Simulation summary

formula & symmetry & system & functional & remark & result \\
\hline
ordered WS1.2Se0.8 & Cm, monoclinic & (001)-plane biaxial strain: -2.4%, cell clamped out of plane & PBE+D3(BJ) & - & hole conductivity effective mass (directional harmonic mean) 0.708 m_e; strain-induced change in total energy 13.31 meV/atom; average in-plane stress (σxx + σyy)/2 (tensile > 0) -5.025 GPa \\
Sb2AsPSe8 & - & two-dimensional crystal & r²SCAN & - & hole conductivity effective mass (directional harmonic mean) 0.158 m_e \\
Ga4ScAlN6 & Cm, monoclinic & -3.6% [001] uniaxial strain, lateral dimensions fixed & GGA-PBE & - & hole conductivity effective mass (directional harmonic mean) 0.865 m_e; strain-induced change in total energy 13.71 meV/atom; σ (uniaxial, tension positive) -10.28 GPa \\
CdSb2TiS6 & R3, rhombohedral & - & GGA-PBEsol & - & hole conductivity effective mass (directional harmonic mean) 0.586 m_e \\
ordered Cd0.25Zn0.75O & P-43m, cubic & - & GGA-PBEsol & doubtful: the gap is so narrow that the bands may be inverted & hole conductivity effective mass (directional harmonic mean) 0.163 m_e \\
ordered Ga0.25Al0.75As & Cm, monoclinic & under +3% shear between [001] and [010] & revPBE+D3(BJ) & - & hole conductivity effective mass (directional harmonic mean) 0.240 m_e \\
Ba2YTaO6 & P4/mmm, tetragonal & uniaxial strain ∥ [110]: +1% & GGA-PBE & doubtful & hole conductivity effective mass (directional harmonic mean) 0.708 m_e \\
cubic WO3 & - & ε_biax = -0.75% in the (110) plane & rVV10 & doubtful & hole conductivity effective mass (directional harmonic mean) 1.759 m_e \\
Te2Ta2O9 & Fdd2, orthorhombic & - & GGA-PBE & doubtful & hole conductivity effective mass (directional harmonic mean) 1.482 m_e \\
SrAl6ZrO12 & C2, monoclinic & ε_biax = -3% in the (100) plane & GGA-PBE & - & hole conductivity effective mass (directional harmonic mean) 2.217 m_e; strain-induced change in total energy 14.08 meV/atom; average in-plane stress (σxx + σyy)/2 (tensile > 0) -6.090 GPa \\
ordered Ge0.4Si0.6 & R3m, rhombohedral & (0001)-plane biaxial strain: +3%, cell clamped out of plane & GGA-PBEsol & - & hole conductivity effective mass (directional harmonic mean) 0.141 m_e; strain-induced change in total energy 23.45 meV/atom; average in-plane stress (σxx + σyy)/2 (tensile > 0) 5.616 GPa \\
SrTiO3 & Imma, orthorhombic & - & r²SCAN & doubtful & hole conductivity effective mass (directional harmonic mean) 1.268 m_e \\